First-principles data

* a single Ir adatom at a B step (with a triangular microfacet) of Co(0001): RPBE (remark: the same calculation in r2SCAN+rVV10 missed its lab check on metal adatoms; one such structure, met by chance) adsorption energy from the free atom, once it has entered or rearranged the surface -6.197 eV
* MoH$_{2}$* on the Mo/N-terminated β-Mo$_{2}$N(001) surface: rev-vdW-DF2 shortest bond from adsorbate Mo to surface Mo 2.29 Å, shortest bond from adsorbate H to surface Mo 1.88 Å, Mo-H bond length within the adsorbate 1.91 Å
* NbAl$_{3}$(101) [#139], outer planes as cut: Al/Al/Al/Nb at depths of 0.0/0.9/1.8/2.6 Å, axes: 3.8 × 3.8 × 8.6 Å: optB88-vdW//rev-vdW-DF2 (remark: not checked against measurements) work function 4.75 eV
* Pt [Fm-3m], F trapped at a vacancy, vacancies in equilibrium, under 1 bar each of HF and H2, if no compound forms: PBEsol on rescaled r2SCAN geometries (remark: not checked against measurements; run without spin, though r2SCAN would give the crystal moments) log10 of the solubility in F atoms per host atom (100 °C) -48.8, log10 of the solubility in F atoms per host atom (400 °C) -28.6, log10 of the solubility in F atoms per host atom (800 °C) -19.1
* low-density a-InGaZnO$_{4}$ (ρ = 5.53 g/cm³), O atom (bonded to 1 In and 2 Ga; 3.61 Å from the defect) at interstitial H (charge -1; as a hydroxyl; nearest metals Ga at 2.4 Å, In at 2.8 Å, In at 2.8 Å, Ga at 2.9 Å and Zn at 2.9 Å): r²SCAN (remark: not checked against measurements; a learned potential made the glass; it may ionize in a larger cell; metals trap two of the electrons, and in HSE06 such forms are almost never as stable as charge +1; includes a lasting rearrangement of the glass; without the cell's charged background, about 0.2 eV higher per unit of positive charge; with the core hole its sign may differ) initial-state O 1s binding-energy shift (relative to its element's mean in the defect-free film) -0.11 eV, initial-state O 1s binding-energy shift (relative to the same atom without the defect) -0.50 eV
* the aqueous cleavage of the Si-Si bond of SiH2(OH)-SiH3 (a cluster model of silicon) by HF2⁻, 3 further explicit waters, etchant at 1 mol/L, associative path: PBE0-D3(BJ)/SMD//B3LYP-D4 (remark: this method missed its lab check) Gibbs energy barrier at 25 °C (largest rise from the reactants or any minimum reached first) 63.5 kJ/mol, log10 of the Eyring rate per bond in s⁻¹ (25 °C, 1 mol/L of etchant) 1.7
* amorphous oxide with a metal composition of In:Ga:Zn = 4:2:3, Ga atom (bonded to 4 O; 3.64 Å from the defect) at an O vacancy holding one H (charge +1; as H on metal; the missing O was bonded to 2 In and 1 Ga; nearest metals Ga at 1.7 Å, In at 2.2 Å, In at 2.3 Å, Zn at 2.7 Å and Zn at 3.5 Å): r²SCAN (remark: such values missed their lab check; a learned potential made the glass) quadrupole coupling C_Q of ⁷¹Ga 12.8 MHz, field-gradient asymmetry η 0.45
* dried amorphous SiO$_{2}$ substrate with exposed, strained silicon sites and 1.4 × 10¹⁴ free OH groups per cm², C atom (in C3H5O2; bonded to 2 H and 2 C) of reacted EtCOOH (split into C3H5O2 (on Si) and H (on O)), adsorbed at an areal density of 0.69/nm²: PBEsol ΔSCF on r2SCAN+rVV10 geometries (remark: not checked against measurements; one small patch, and a learned potential made the glass; the surface is metastable, as it has a lower form; other products may be lower) core-level C 1s binding-energy shift (relative to C bonded to 2 H and 2 C in gaseous EtCOOH) -0.01 eV
* the gas-phase dissociative electron attachment e⁻ + CF3CH=CF2 → CF2CHCF2⁻ + F, parent molecule: 1,1,3,3,3-pentafluoropropene: PBE0-D3(BJ)//ωB97X-D3(BJ) (remark: not checked against measurements) thermochemical threshold energy at 0 K 4.08 eV
* Sb on Ge's site in free-standing monolayer GeSe (puckered): HSE (remark: such values missed their lab check) transition level above valence band (+1/-1) 1.04 eV, transition level below conduction band (+1/-1) 0.87 eV, transition level relative to the vacuum level (+1/-1) -4.08 eV
* TiC [#225], $\mathrm{Ag_{Ti}}$: r²SCAN Bader charge of Ag 0.60 e, magnetic moment of Ag 0.0 μB, relaxation volume 3.3 Å³, shortest Ag-C distance 2.23 Å
* a free-standing (100) film of 6 cation layers cut from polar orthorhombic (Pca21) ZrO2, polar axis c, 1×2 cell, bare, doped with 2 Gd for Zr and 1 O vacancy per 51 Å² cell, dopants in the outermost cation layer: LDA on r2SCAN+rVV10 geometries (remark: the same calculation in r2SCAN+rVV10 missed its lab check; the doped film is only metastable; the doped film is only metastable with the dopants in the middle) segregation energy from the film's middle (negative if favorable) -0.511 eV per Gd
* Zr2Ni2Sn [P42/mnm], r2SCAN structure: GGA-PBEsol ballistic conductance per area (across the (001) plane) 0.387 ×10¹⁵ S/m², ballistic conductance per area (across the (100) plane) 0.286 ×10¹⁵ S/m², ballistic conductance per area (across the (110) plane) 0.272 ×10¹⁵ S/m², ballistic conductance per area (across the (101) plane) 0.347 ×10¹⁵ S/m², ballistic conductance per area (across the (111) plane) 0.332 ×10¹⁵ S/m²
* zinc blende InP [#216], $\mathrm{Ti_{In}}$, charge state +1, free-carrier scattering neglected, defect concentration 1 × 10²⁰ cm⁻³: HSE06 (partly with r2SCAN force constants) + T-matrix and Boltzmann transport (remark: the same calculation in r2SCAN missed its lab check on dopants that give free carriers; the defect's scattering is probably a little low) reduction of the lattice thermal conductivity at 300 K 58 %, added thermal resistivity at 300 K 19 m K/kW
* Ne–Mg pair (neutral atoms, isolated), lowest state found, referenced to the free atoms: scalar-relativistic ωB97M-V (remark: not checked against measurements) interaction energy (1.4 Å apart) 5.073 eV, interaction energy (1.5 Å apart) 3.411 eV, interaction energy (1.6 Å apart) 2.383 eV, interaction energy (1.8 Å apart) 1.299 eV, interaction energy (2 Å apart) 0.785 eV, interaction energy (2.2 Å apart) 0.493 eV
* diamond cubic Si [Fd-3m], Ge on Si's site next to N on Si's site, charge 0, spin 1/2, about C3v symmetry, nucleus: N with 3 Si at 1.84 Å, part of the defect, 3.09 Å from the atom with the most spin: HSE (remark: sensitive to the k-mesh) net p spin on the atom (in its PAW sphere) 0.032 electrons
* substitutional Ru on the Ir site at the Σ3 (112)[1-10] symmetric tilt grain boundary of CsCl-type IrAl, solute on the roomiest Ir site, 0.88 nm² of boundary per solute atom: r²SCAN (remark: not checked against measurements) segregation energy from a substitutional site in bulk IrAl (negative if bound) 0.41 eV
* reaction Si(CH3)(N(C(CH3)(NCH3))(CH3))* → SiN(C(CH3)(NCH3))(CH3)* + CH3* on Ir(111): rev-vdW-DF2 (remark: this method missed its lab check) activation barrier from the adsorbed reactant 1.59 eV
* interstitial H in a heterostructure of amorphous HfO$_{2}$ between TiN(001) electrodes, in the electrode, 3.2 Å from interface 1, 8.6×10¹³ cm⁻²: LAK (remark: one site in one model; only its sign was checked against measurements) shift of the electron barrier (positive if the effective work function rises) 0.00 eV
* reaction CH3C(CH2)CH2* → tmm* + H* on Al-terminated RuAl(100), tmm: trimethylenemethane: r2SCAN+rVV10//rev-vdW-DF2 (remark: not checked against measurements) reaction energy (each species adsorbed separately) 0.15 eV
* bare (110) face of NiAl, reaction Hf(NMe2)4 → C8H23HfN4* + H* (by C-H scission; Hf(NMe2)4 = tetrakis(dimethylamido)hafnium), 10 Pa gas pressure, 0.92 nm² cell: transition-state theory on rev-vdW-DF2//r2SCAN+rVV10 (remark: this method missed its lab check on sticking probabilities; assumes that the H is carried off; crowded by its periodic images; with estimated vibrations) log10 of the net rate per site in s⁻¹, ignoring competing reactions (150 °C) 2.8, log10 of the net rate per site in s⁻¹, ignoring competing reactions (250 °C) 3.9, log10 of the net rate per site in s⁻¹, ignoring competing reactions (350 °C) 2.8, log10 of the net rate per site in s⁻¹, ignoring competing reactions (450 °C) 1.6
* the reactant complex of the gas-phase ligand exchange WBr5 + BH3 → WHBr4 + BH2Br, doublet: ωB97X-D3(BJ) B-Br distance (bond that the reaction forms) 2.32 Å, B-Br Mayer bond order (bond that the reaction forms) 0.47
* NF$_{3}$ on 1 ML OH-capped 4H-SiC(0001) (one OH atop each top Si), undissociated, 1.02 molecules/nm²: r2SCAN+rVV10 (remark: not checked against measurements; an idealized termination) adsorption energy (negative if bound) -0.22 eV
* gaseous SiCl4: ωB97X-D3(BJ) dipole moment 0.01 D
* the transition state of the gas-phase ligand exchange TiF4 + SiH(CH3)3 → TiHF3 + SiF(CH3)3, singlet path: ωB97X-D3(BJ) Si-F distance (forming bond) 1.93 Å, Si-F Mayer bond order (forming bond) 0.47
* an O vacancy with added N near the interface of amorphous HfO2 on monolayer WSe2, 2.0 Å into the amorphous HfO2 from interface 1: TASK (remark: one site in one model; one charge is only metastable; the same calculation in HSE06 missed its lab check) transition level above valence band of monolayer WSe2 (0/-1) -0.47 eV
* the gas-phase reaction HfI4 + Si(NH2)(OSiH3)3 → Hf(NH2)I3 + SiI(OSiH3)3, second reactant: a molecular model of an amino group on oxide; surface modeled: silicon oxynitride: CCSD(T)//ωB97X-D3(BJ) (remark: not checked against measurements; the pair has a much lower bound form, so the molecule may stay on the site instead) reaction enthalpy at 298 K 53.3 kJ/mol
* a-InGaZnO (In:Ga:Zn = 2:3:1) with one O atom replaced by Cl, Fermi level at E$_{c}$, μ referenced to ½E[Cl$_{2}$] and ½E[O$_{2}$]: HSE (remark: a learned potential made the glass; not checked against measurements; some of its traps are shallow in r2SCAN, and may ionise in a larger cell) standard deviation over sites of the formation energy (charge -1) 0.59 eV
* HfSiO$_{4}$ [#141], $\mathrm{B_{Si}}$, charge +1, spin 1, about C2v symmetry, nucleus: Hf with 8 O at 2.11 to 2.28 Å, 3.99 Å from the atom with the most spin: r2SCAN on HSE06 geometries (remark: a lower, rearranged state exists) net spin on the atom (in its Voronoi cell) 0.003 electrons
* formation of [Ru(C$_{5}$H$_{7}$O$_{2}$)(H$_{2}$O)$_{4}$]²⁺ and 2 H$_{2}$O from [Ru(H$_{2}$O)$_{6}$]³⁺ and C$_{5}$H$_{7}$O$_{2}$⁻ in aqueous solution, ligand, in any protonation state: acetylacetonate: r2SCAN-D4/SMD//B3LYP-D4 with 12 explicit outer waters (remark: the same calculation in ωB97M-V/SMD missed its lab check; the method's mean absolute error on like measurements is 1.9 log units) log10 of the binding constant at 25 °C 18.7
* Cl_O defect in a-In-Zn-O (In/Zn = 1/1), O site, defect-free cell: d(O–Zn) = 1.96, 2.22 Å, d(O–In) = 2.09, 2.14 Å: r²SCAN (remark: a learned potential made the glass; not checked against measurements; one site in one model) reaction energy of filling the O vacancy (negative if favourable) (from ½Cl2, charge 0 when empty and +1 when filled, Fermi level at the conduction band minimum) -2.85 eV, reaction energy of filling the O vacancy (negative if favourable) (from ½Cl2, charge +2 when empty and +1 when filled, Fermi level at the conduction band minimum) -1.64 eV
* regular Si-O bond near the interface of orthorhombic Hf0.5Zr0.5O2(100) on amorphous SiO2, 0.6 Å into the amorphous SiO2 from interface 1, total charge 0, reaction: among the atoms of Si-O + H2O, a step that breaks Hf-O, Hf-O and O-H and forms Hf-O and O-H: r2SCAN+rVV10 (remark: one path at one site in one model; not checked against measurements) reaction energy (final less initial state) 1.49 eV